Computed values

Calculations on wurtzite MgS(10-10) surface (7.0 Å film) with GGA-PBEsol yield an E_vac − E_CBM of 3.25 eV.
Calculations on a neutral Ga vacancy (next to 4 As) in InGaAsSb (P3m1) (32-atom cell, from the pure elements) with SCAN (remark: doubtful: it includes the strain energy of another functional's geometry) yield a formation enthalpy of 2.82 eV.
Calculations on a sheet of TiAsI (P3m1) (2 layers) with HSEsol (remark: doubtful) yield an ionization potential of 6.10 eV.
Calculations on the point defect W(Nb) in MgTaNbO6 (P-42_1m) (1 in 4) with HSE yield a calculated largest energy gap near the Fermi level of 3.068 eV, a calculated energy gap between occupied and unoccupied states of 0.348 eV, a M_tot per cell of 1 μB and a maximum local spin moment of 0.468 μB.
With SevenNet-0 (machine-learned potential), we obtain for CeNi2Ge2 (I4/mmm) an E_f of -0.70 eV per atom.
Calculations on the point defect S(P) (site 3 of 6) in Nb4CP3 (P3m1) (5.56% S) with r²SCAN yield a cell length a of 3.324 Å, a c of 25.01 Å, a ⟨d⟩ from the doped site to its 6 NNs of 2.652 Å and a per-atom volume change ΔV/V0 of 0.301 %.
Calculations on the (100) surface of In2GaP2As (Imm2) (4.2 Å film) with HSE06@PBE yield a calculated energy band gap of 2.45 eV.
With GGA-PBEsol, we obtain for TaNiSi(110) surface (F-43m) (9.9 Å film) a workfunction of 4.81 eV.
With GGA-PBEsol, we obtain for a (110)-cut slab of FeCo (about 8 Å thick, with Al for the outermost Co) a net spin moment of 1.58 Bohr magnetons per atom.
With HSE03, we obtain for HfTiSi2O8 (Immm) (remark: doubtful: it includes the strain energy of another functional's geometry) a ΔE_mix vs. Cmmm TiSiO4 and Cmmm HfSiO4 of 8.122 meV atom⁻¹.
Calculations on NaMgF3(001) surface (Pnma) (8.0 Å film) with r²SCAN yield an ionization potential of 8.41 eV.
Calculations on a neutral Ge vacancy (site 1 of 2) in HfZrGe2O8 (I-4) (24-atom cell) with BLYP yield a M_tot per cell of 3.999 μB and a maximum local spin moment of 0.592 μB.
Calculations on a 2D slab of CdBrI (P3m1) (4 layers) with HSE06@PBE yield a calculated energy band gap of 2.48 eV.
With GGA-PBE, we obtain for a neutral H interstitial in WCu (P4/mmm) (32-atom cell) an electronic DOS in a window of about ±0.4 eV centered on the Fermi energy of 0.655 states/eV per atom.
Calculations on TaNb3P2N2 (Pm) with GGA-PBEsol (remark: doubtful: the cell and its end members may not have kept one structure) yield a ΔE_mix vs. Pmm2 TaNb3N4 and Pmm2 TaNb3P4 of 135 meV atom⁻¹.
With GGA-PBE, we obtain for the point defect Nb(Ti) in TiN (1 in 16) a cell length a of 4.261 Å, a ⟨d⟩ from the doped site to its 6 NNs of 2.171 Å and a per-atom volume change ΔV/V0 of 0.872 %.